[r2SCAN] α-GaN, pair made of B at the Ga position and Be at the Ga position, charge 0, Cs symmetry, local vibrational mode: the highest of 11, shared by the defect's Be and B: mode kinetic energy fraction on the defect Be = 0.31, mode kinetic energy fraction on the defect B = 0.23, fractional contribution to the kinetic energy of the mode from one nitrogen atom located 1.69 Å from the defect beryllium = 0.14, fractional contribution to the kinetic energy of the mode from one nitrogen atom located 1.60 Å from the defect boron = 0.06, fractional contribution to the kinetic energy of the mode from one nitrogen atom located 1.70 Å from the defect beryllium = 0.04, fractional contribution to the kinetic energy of the mode from one nitrogen atom located 1.67 Å from the defect boron = 0.03
[r2SCAN] cubic Y2O3 (space group Ia-3), Al on Y's site next to N on O's site, charge 0, C1 symmetry, local vibrational mode: the 2nd highest of 2, mainly a stretch of O-Al (remark: may lie within the host's longitudinal optical band): fractional contribution to the kinetic energy of the mode from one oxygen atom located 1.84 Å from the defect aluminum = 0.27, fractional contribution to the kinetic energy of the mode from one oxygen atom located 3.04 Å from the defect nitrogen = 0.17, mode kinetic energy fraction on the defect Al = 0.10, fractional contribution to the kinetic energy of the mode from one oxygen atom located 1.85 Å from the defect aluminum = 0.09
[r2SCAN] ZB InP, pair made of C at the P position and Si at the In position, charge 0, C3v symmetry, local vibrational mode: the highest of 6 found about its light atoms, shared by the defect's Si and C (remark: further local modes may be missing): mode kinetic energy fraction on the defect C = 0.80, mode kinetic energy fraction on the defect Si = 0.19, angular deviation from ⟨111⟩ of the motion of the carbon atom in the defect = 0 degrees
[r2SCAN] alpha-quartz GeO2 (space group P3121), Al on Ge's site next to Si on Ge's site, charge -1, C1 symmetry, local vibrational mode: the 9th highest of 11, in a phonon gap: fraction of the mode's kinetic energy on an O atom 1.64 Å from the defect's Si (largest fraction among 3 such atoms) = 0.25, fractional contribution to the kinetic energy of the mode from one oxygen atom located 1.59 Å from the defect silicon = 0.25, fraction of the mode's kinetic energy on an O atom 1.64 Å from the defect's Si (2nd largest fraction among 3 such atoms) = 0.18, mode kinetic energy fraction on the defect Si = 0.11, fractional contribution to the mode's kinetic energy from the 3rd largest contributor of 3 oxygen atoms 1.64 Å from the defect's silicon = 0.05
[r2SCAN] α-Ge, pair made of substitutional B and substitutional Si, at the measured lattice, charge -1, C3v symmetry, local vibrational mode: the 4th highest of 4: mode kinetic energy fraction on the defect Si = 0.56, mode kinetic energy fraction on the defect B = 0.10, largest single-atom fractional contribution to the mode kinetic energy among the 3 Ge neighbors 2.45 Å away from the Si of the defect = 0.06, 2nd largest fractional contribution to the mode kinetic energy among the 3 Ge neighbours 2.45 Å away from the Si of the defect = 0.06, squared amplitude of the normalised mass-weighted eigenvector on a Ge atom 2.45 Å from the defect Si, 3rd largest of 3 such values = 0.06, largest single-atom fractional contribution to the mode kinetic energy among the 3 Ge neighbors 2.17 Å away from the B of the defect = 0.03
[r2SCAN] ZnTe (space group F-43m, No. 216), H in an interstitial position, charge -1, C2v symmetry, local vibrational mode: the 2nd highest of 4: mode kinetic energy fraction on the defect H = 0.99, angular deviation from ⟨100⟩ of the motion of the hydrogen atom in the defect = 2 degrees
[r2SCAN] hexagonal La2O3, pair made of Y at the La position and H in an interstitial position, charge +1, C1 symmetry, local vibrational mode: the highest of 3, mainly a stretch of O-H: mode kinetic energy fraction on the defect H = 0.94, fractional contribution to the kinetic energy of the mode from one oxygen atom located 0.98 Å from the defect hydrogen = 0.06, polar angle θ of the displacement relative to c (defect H) = 36 degrees
[r2SCAN] o-HfO2 (space group Pca2_1, No. 29), pair made of N at the O position and Si at the Hf position, charge -1, at a 4-fold site of O, C1 symmetry, local vibrational mode: the 3rd highest of 3 (remark: the structure may be metastable in r2SCAN; may lie within the host's longitudinal optical band): mode kinetic energy fraction on the defect N = 0.21, mode kinetic energy fraction on the defect Si = 0.20, fractional contribution to the kinetic energy of the mode from one oxygen atom located 1.67 Å from the defect silicon = 0.12, fractional contribution to the kinetic energy of the mode from one oxygen atom located 1.68 Å from the defect silicon = 0.10, kinetic energy distribution (KED) fraction for one oxygen atom in the vicinity of the defect = 0.08, fractional contribution to the kinetic energy of the mode from one oxygen atom located 1.71 Å from the defect silicon = 0.03